Computed values

| crystal | symmetry | system | functional | work function [eV] |
|---|---|---|---|---|
| zirconium monosulfide | C2/m, no. 12 | (001) facet | r²SCAN | 4.54 |